Computed values

NbRhGe [Pnma] | r2SCAN | n(Ge 4p) per atom summed over filled states 2.9 | EF-referenced center of mass of the occupied Ge 4p partial DOS -4.01 eV
Zn3(PO4)2·H2O [P2_1/c, No. 14] | r2SCAN | n(Zn 3d) per atom summed over filled states 9.9 | occupied Zn 3d band centre relative to the VBM -4.14 eV | n(H 1s) per atom summed over filled states 0.4 | occupied H 1s band centre relative to the VBM -6.92 eV | n(P 3p) per atom summed over filled states 1.0 | occupied P 3p band centre relative to the VBM -5.35 eV
BiSc4SbSe2 [P2/m, No. 10] | r2SCAN | n(Sb 5s) per atom summed over filled states 1.6 | EF-referenced center of mass of the occupied Sb 5s partial DOS -9.97 eV | n(Sb 5p) per atom summed over filled states 4.0 | EF-referenced center of mass of the occupied Sb 5p partial DOS -3.02 eV | n(Se 4p) per atom summed over filled states 4.8 | EF-referenced center of mass of the occupied Se 4p partial DOS -5.12 eV
Mn3MgF8 [Pm-3m, No. 221] | r²SCAN+U | n(Mn 3d) per atom summed over filled states 5.1 | occupied Mn 3d band centre relative to the VBM -1.42 eV | n(F 2p) per atom summed over filled states 5.8 | occupied F 2p band centre relative to the VBM -4.02 eV
Hf4C2Sb [Cmcm, No. 63] | r2SCAN | n(Hf 5d) per atom summed over filled states 3.0 | n(C 2p) per atom summed over filled states 3.4 | EF-referenced center of mass of the occupied C 2p partial DOS -3.49 eV | n(Sb 5s) per atom summed over filled states 1.4 | EF-referenced center of mass of the occupied Sb 5s partial DOS -10.82 eV | n(Sb 5p) per atom summed over filled states 3.6
ScAgRa2O4 [P4/mmm, No. 123] | r2SCAN | n(Ag 4d) per atom summed over filled states 9.6 | occupied Ag 4d band centre relative to the VBM -3.64 eV | n(Sc 3d) per atom summed over filled states 1.3 | occupied Sc 3d band centre relative to the VBM -2.21 eV | n(O 2p) per atom summed over filled states 5.2 | occupied O 2p band centre relative to the VBM -1.63 eV
Al3ZnAg2 [P6_3/mmc, No. 194] | r2SCAN | n(Ag 4d) per atom summed over filled states 9.8 | EF-referenced center of mass of the occupied Ag 4d partial DOS -5.79 eV | n(Zn 3d) per atom summed over filled states 9.9 | EF-referenced center of mass of the occupied Zn 3d partial DOS -7.98 eV | n(Al 3p) per atom summed over filled states 2.5 | EF-referenced center of mass of the occupied Al 3p partial DOS -4.20 eV
MoTi2Si [P4/mmm, No. 123] | r2SCAN | n(Ti 3d) per atom summed over filled states 2.9 | EF-referenced center of mass of the occupied Ti 3d partial DOS -2.02 eV | n(Mo 4d) per atom summed over filled states 5.5 | EF-referenced center of mass of the occupied Mo 4d partial DOS -2.15 eV | n(Si 3p) per atom summed over filled states 3.1 | EF-referenced center of mass of the occupied Si 3p partial DOS -3.62 eV
ZnIrAc [P6_3/mmc, No. 194] | r2SCAN | n(Ac 6d) per atom summed over filled states 2.3 | EF-referenced center of mass of the occupied Ac 6d partial DOS -2.97 eV | n(Ac 5f) per atom summed over filled states 0.5 | EF-referenced center of mass of the occupied Ac 5f partial DOS -2.45 eV | n(Ir 5d) per atom summed over filled states 8.3 | EF-referenced center of mass of the occupied Ir 5d partial DOS -2.26 eV
Ta2V4Ge3N3 [C2/c] | r2SCAN | n(Ge 4p) per atom summed over filled states 2.9 | EF-referenced center of mass of the occupied Ge 4p partial DOS -4.01 eV | n(N 2p) per atom summed over filled states 4.1 | EF-referenced center of mass of the occupied N 2p partial DOS -6.69 eV
ScNaCs2Sb2 [Ibam, No. 72] | r²SCAN+rVV10 | n(Sb 5p) per atom summed over filled states 4.5 | occupied Sb 5p band centre relative to the VBM -1.12 eV
Cd2Rb2CsCl7 [I4/mmm, No. 139] | r²SCAN+rVV10 | n(Cl 3p) per atom summed over filled states 5.7 | occupied Cl 3p band centre relative to the VBM -1.14 eV
GaNiIO6 [P-31c, No. 163] | r2SCAN | n(I 5p) per atom summed over filled states 1.5 | occupied I 5p band centre relative to the VBM -6.82 eV | n(O 2p) per atom summed over filled states 4.9 | occupied O 2p band centre relative to the VBM -3.22 eV
Ra3ThS7 [Imm2] | r²SCAN+rVV10 | n(Th 6d) per atom summed over filled states 2.3 | n(Th 5f) per atom summed over filled states 0.7 | occupied Th 5f band centre relative to the VBM -1.09 eV | n(S 3p) per atom summed over filled states 4.8 | occupied S 3p band centre relative to the VBM -1.84 eV
TcCrY2Si2C [Cm, No. 8] | r2SCAN | n(Y 4d) per atom summed over filled states 2.1 | n(Cr 3d) per atom summed over filled states 5.1 | EF-referenced center of mass of the occupied Cr 3d partial DOS -2.09 eV | n(Tc 4d) per atom summed over filled states 6.2 | EF-referenced center of mass of the occupied Tc 4d partial DOS -2.73 eV | n(Si 3p) per atom summed over filled states 3.0
Ag3CaSb2 [Immm, No. 71] | r2SCAN | n(Ag 4d) per atom summed over filled states 9.9 | EF-referenced center of mass of the occupied Ag 4d partial DOS -5.40 eV | n(Sb 5s) per atom summed over filled states 1.8 | EF-referenced center of mass of the occupied Sb 5s partial DOS -10.03 eV | n(Sb 5p) per atom summed over filled states 4.2 | EF-referenced center of mass of the occupied Sb 5p partial DOS -3.41 eV
Bi2NaSbO6 [R3, No. 146] | r2SCAN | n(Bi 6s) per atom summed over filled states 1.8 | occupied Bi 6s band centre relative to the VBM -8.32 eV | n(Bi 6p) per atom summed over filled states 1.3 | occupied Bi 6p band centre relative to the VBM -3.43 eV | n(Sb 5s) per atom summed over filled states 0.7 | occupied Sb 5s band centre relative to the VBM -7.71 eV
K3SbN3O9F3 [Cmc2_1, No. 36] | r2SCAN | n(K 3p) per atom summed over filled states 6.0 | occupied K 3p band centre relative to the VBM -11.37 eV | n(Sb 5s) per atom summed over filled states 1.6 | occupied Sb 5s band centre relative to the VBM -5.66 eV | n(Sb 5p) per atom summed over filled states 1.3 | occupied Sb 5p band centre relative to the VBM -3.92 eV
Ir2NiFe [I4/mmm, No. 139] | r2SCAN | n(Fe 3d) per atom summed over filled states 6.5 | EF-referenced center of mass of the occupied Fe 3d partial DOS -3.62 eV | n(Ni 3d) per atom summed over filled states 8.7 | EF-referenced center of mass of the occupied Ni 3d partial DOS -2.38 eV | n(Ir 5d) per atom summed over filled states 8.0 | EF-referenced center of mass of the occupied Ir 5d partial DOS -3.43 eV
Zn6PtNiSr2 [Fm-3m, No. 225] | r2SCAN | n(Ni 3d) per atom summed over filled states 9.1 | EF-referenced center of mass of the occupied Ni 3d partial DOS -2.32 eV | n(Pt 5d) per atom summed over filled states 9.4 | EF-referenced center of mass of the occupied Pt 5d partial DOS -3.76 eV | n(Zn 3d) per atom summed over filled states 10 | EF-referenced center of mass of the occupied Zn 3d partial DOS -7.35 eV
Nb6WGa [Pm-3] | r2SCAN | n(Ga 4p) per atom summed over filled states 2.4 | EF-referenced center of mass of the occupied Ga 4p partial DOS -2.54 eV
C7H7BO3 [C2/c, No. 15] | r²SCAN+rVV10 | n(C 2p) per atom summed over filled states 2.8 | occupied C 2p band centre relative to the VBM -4.16 eV | n(H 1s) per atom summed over filled states 0.6 | occupied H 1s band centre relative to the VBM -5.58 eV | n(B 2p) per atom summed over filled states 1.3 | occupied B 2p band centre relative to the VBM -4.48 eV
La4GeP2 [Cmcm, No. 63] | r²SCAN+rVV10 | n(La 5d) per atom summed over filled states 2.0 | n(La 4f) per atom summed over filled states 0.1 | EF-referenced center of mass of the occupied La 4f partial DOS -1.80 eV | n(Ge 4s) per atom summed over filled states 1.4 | EF-referenced center of mass of the occupied Ge 4s partial DOS -7.58 eV | n(Ge 4p) per atom summed over filled states 3.1
C4H13Cl2N5O2 [C2/c, No. 15] | r²SCAN+rVV10 | n(C 2p) per atom summed over filled states 2.1 | occupied C 2p band centre relative to the VBM -6.05 eV | n(H 1s) per atom summed over filled states 0.4 | occupied H 1s band centre relative to the VBM -7.45 eV | n(O 2p) per atom summed over filled states 5.0 | occupied O 2p band centre relative to the VBM -4.49 eV
SnIn2Se4 [P-42m, No. 111] | r²SCAN+rVV10 | n(In 5s) per atom summed over filled states 1.0 | occupied In 5s band centre relative to the VBM -6.86 eV | n(In 5p) per atom summed over filled states 1.6 | n(Sn 5s) per atom summed over filled states 1.9 | occupied Sn 5s band centre relative to the VBM -6.08 eV | n(Sn 5p) per atom summed over filled states 1.6
La2YIr [Pnma] | r2SCAN | n(La 5d) per atom summed over filled states 2.3 | EF-referenced center of mass of the occupied La 5d partial DOS -1.67 eV | n(La 4f) per atom summed over filled states 0.2 | EF-referenced center of mass of the occupied La 4f partial DOS -1.76 eV | n(Y 4d) per atom summed over filled states 1.8 | EF-referenced center of mass of the occupied Y 4d partial DOS -1.59 eV
NaGd2OsO6 [P21/c] | r2SCAN | n(Gd 5d) per atom summed over filled states 1.2 | occupied Gd 5d band centre relative to the VBM -3.98 eV | n(Gd 4f) per atom summed over filled states 7.1 | occupied Gd 4f band centre relative to the VBM -3.75 eV | n(Os 5d) per atom summed over filled states 5.2 | occupied Os 5d band centre relative to the VBM -4.40 eV
Bi2LaK3O6 [P-3m1, No. 164] | r2SCAN | n(K 3p) per atom summed over filled states 6.0 | occupied K 3p band centre relative to the VBM -12.19 eV | n(La 5d) per atom summed over filled states 1.3 | occupied La 5d band centre relative to the VBM -1.82 eV | n(La 4f) per atom summed over filled states 0.3 | occupied La 4f band centre relative to the VBM -1.02 eV
Bi2Cu2InO4Te2 [I4/mmm] | r²SCAN+rVV10 | n(Bi 6s) per atom summed over filled states 1.7 | EF-referenced center of mass of the occupied Bi 6s partial DOS -10.18 eV | n(Bi 6p) per atom summed over filled states 1.5 | EF-referenced center of mass of the occupied Bi 6p partial DOS -5.09 eV | n(Cu 3d) per atom summed over filled states 9.8 | EF-referenced center of mass of the occupied Cu 3d partial DOS -2.92 eV
TiCr2K2S6 [C2/m, No. 12] | r2SCAN | n(K 3p) per atom summed over filled states 6.0 | occupied K 3p band centre relative to the VBM -13.93 eV | n(Cr 3d) per atom summed over filled states 4.7 | occupied Cr 3d band centre relative to the VBM -2.01 eV | n(Ti 3d) per atom summed over filled states 2.5 | n(S 3p) per atom summed over filled states 4.8
Ba4RbSb3O [I4/mcm, No. 140] | r²SCAN+rVV10 | n(Rb 4p) per atom summed over filled states 6.0 | occupied Rb 4p band centre relative to the VBM -11.68 eV | n(Ba 5p) per atom summed over filled states 5.9 | occupied Ba 5p band centre relative to the VBM -13.29 eV | n(Sb 5s) per atom summed over filled states 1.8 | occupied Sb 5s band centre relative to the VBM -8.05 eV
Cs3Nb2I9 [P63/mmc] | r²SCAN+rVV10 | n(Cs 5p) per atom summed over filled states 6.0 | occupied Cs 5p band centre relative to the VBM -8.51 eV | n(Nb 4d) per atom summed over filled states 4.0 | occupied Nb 4d band centre relative to the VBM -2.51 eV | n(I 5p) per atom summed over filled states 5.4 | occupied I 5p band centre relative to the VBM -2.62 eV